Simulation summary

At the SevenNet-l3i5 (machine-learned potential) level, RuV2 (space group P-3m1, No. 164) shows a bulk modulus B0 of 216 GPa.
According to MACE-MPA-0 (machine-learned potential), Hf3CoNi2Si3 (space group P3m1) has a bulk modulus B0 of 129 GPa.
At the PET-OMAD-S (machine-learned potential) level, Ca2C (space group Fm-3m, No. 225) shows a bulk modulus B0 of 56 GPa.
At the SevenNet-l3i5 (machine-learned potential) level, Co6Ir (space group R-3m, No. 166) shows a bulk modulus B0 of 207 GPa.
According to GGA-PBEsol, Ti2Mn2Co2GaAl (space group P-4m2) has a bulk modulus B0 of 198 GPa.
At the SevenNet-l3i5 (machine-learned potential) level, Al2PdCo2IrMn2 (space group Imma, No. 74) shows a bulk modulus B0 of 173 GPa.
At the MACE-MPA-0 (machine-learned potential) level, LaSm5IrSe2 (space group Amm2) shows a bulk modulus B0 of 61 GPa.
According to SevenNet-0 (machine-learned potential), AuAgPd8 (space group P2/m, No. 10) has a bulk modulus B0 of 156 GPa.
At the MACE-MPA-0 (machine-learned potential) level, HgPbSe2 (space group C2/m, No. 12) shows a bulk modulus B0 of 45 GPa.
According to MACE-MPA-0 (machine-learned potential), GeMg4O5 (space group I4/mmm) has a bulk modulus B0 of 128 GPa.
According to r²SCAN, TiCs2ClBr5 (space group I4mm, No. 107) has a bulk modulus B0 of 12 GPa.
According to HSE, Pb3NiBa (space group I4mm, No. 107) has a bulk modulus B0 of 51 GPa.